With r²SCAN, we obtain for Ir-site Co ($\mathrm{Co_{Ir}}$) in tetragonal VIr (site fraction 1/16) a near-Fermi-level density of states (DOS, window half-width ≈ 0.4 eV) of 1.008 states/eV per atom.